| crystal | symmetry | method | remark | elastic tensor component C44 [GPa] | Poisson's ratio (Voigt–Reuss–Hill average) | polycrystalline longitudinal sound velocity [km s⁻¹] | aggregate shear-wave velocity V_S [km s⁻¹] | θ_D^el [K] | experiment |
|---|---|---|---|---|---|---|---|---|---|
| Ti2MoNi | P4/mmm | EAM (force field) | - | 87.53 | 0.312 | 5.720 | 2.990 | 399.4 | - |
| LiZnSH | R-3m | PET-MAD-S 1.6 (machine-learned potential) | - | 23.88 | 0.263 | 4.936 | 2.799 | 381.3 | - |
| LaWN2 | P4/mmm | PET-OMat-S (machine-learned potential) | - | 99.16 | 0.213 | 5.721 | 3.454 | 466.3 | - |
| AgCuMgSiTe4 | I-4 | PET-OMat-S (machine-learned potential) | - | 23.90 | 0.323 | 3.611 | 1.845 | 197.9 | - |
| CsCl-type nickel monoaluminide | - | PBEsol | - | 128.6 | 0.302 | 6.790 | 3.619 | 529.9 | C44 112 GPa (B2, single crystal, 298 K), Poisson's ratio 0.31 (CsCl type (B2)) |
| CsPbSb | R3m | PET-OMat-S (machine-learned potential) | - | 9.00 | 0.308 | 2.200 | 1.158 | 108.2 | - |
| Ti2WCu | P4/mmm | EAM (force field) | doubtful: it relaxed to a cell whose proportions differ from the given one's by over 8% | 93.43 | 0.319 | 5.238 | 2.703 | 358.7 | - |
| YScCu | I4mm | SevenNet-l3i5 (machine-learned potential) | - | 20.62 | 0.340 | 4.032 | 1.984 | 234.4 | - |